Crystal	Case	Method	Remark	Result
amorphous phase of In-Ga-Zn-O with 1:1:2 cation stoichiometry	O atom (bonded to 2 In and 2 Zn; 3.31 Å from the defect) at interstitial H (charge -1; as a hydroxyl; nearest metals Zn at 2.5 Å, Zn at 2.5 Å, Zn at 2.7 Å, Ga at 2.8 Å and In at 3.1 Å)	r2SCAN	such values missed their lab check; a learned potential made the glass; it may ionize in a larger cell; metals trap two of the electrons, and in HSE06 such forms are almost never as stable as charge +1; includes a lasting rearrangement of the glass	quadrupole coupling C_Q of ¹⁷O 3.46 MHz; field-gradient asymmetry η 0.67
Ge(100)-(2×1), with one OH and one H on each dimer, and every OH on the same side of the row	F atom (bonded to Ge of the surface; F-surface Ge 1.74 Å) of reacted ClF3 (split into ClF (with no bond to the surface) and 2 × F (on Ge)), coverage 0.78 per nm²	HSE06 ΔSCF on r2SCAN+rVV10 geometries	other products may be lower	core-level F 1s binding energy (from the vacuum level of the adsorbate-free surface, calibrated to one measured line) 688.79 eV